PBEsol+DMFT run on CrTiTaC3 [#44] finished: largest lasting magnetic moment of any d shell in the paramagnetic regime = 1.437 μ_B, largest instantaneous d-shell moment m_inst = 2.311 μ_B, mass enhancement m*/m = 2.711
PBEsol+DMFT run on Nb3Zn [#221], using the Zr3Zn cell parameters finished: largest lasting magnetic moment of any d shell in the paramagnetic regime = 0.264 μ_B, largest instantaneous d-shell moment m_inst = 1.800 μ_B, mass enhancement m*/m = 1.211
PBEsol+DMFT run on Ru4NiRh3P4 [#215] finished: largest lasting magnetic moment of any d shell in the paramagnetic regime = 0.167 μ_B, largest instantaneous d-shell moment m_inst = 1.484 μ_B, mass enhancement m*/m = 1.173
PBEsol+DMFT run on TiCoIrAl [Pmmm], on the lattice of TiCoNiAl finished: largest lasting magnetic moment of any d shell in the paramagnetic regime = 0.407 μ_B, largest instantaneous d-shell moment m_inst = 1.570 μ_B, mass enhancement m*/m = 1.562
PBEsol+DMFT run on VPd2Pt [P4/mmm], -2.4% biaxial strain in the (100) plane finished: largest lasting magnetic moment of any d shell in the paramagnetic regime = 1.447 μ_B, largest instantaneous d-shell moment m_inst = 2.279 μ_B, mass enhancement m*/m = 2.241
PBEsol+DMFT run on dizinc titanate (Zn2TiO4) [#227], using the Zn2HfO4 cell parameters finished: largest lasting magnetic moment of any d shell in the paramagnetic regime = 0.036 μ_B, largest instantaneous d-shell moment m_inst = 1.189 μ_B
PBEsol+DMFT run on TiIn [#123] finished: largest lasting magnetic moment of any d shell in the paramagnetic regime = 0.400 μ_B, largest instantaneous d-shell moment m_inst = 1.690 μ_B, mass enhancement m*/m = 1.430
PBEsol+DMFT run on TiTa2Sb [#131] finished: largest lasting magnetic moment of any d shell in the paramagnetic regime = 0.232 μ_B, largest instantaneous d-shell moment m_inst = 1.650 μ_B, mass enhancement m*/m = 1.096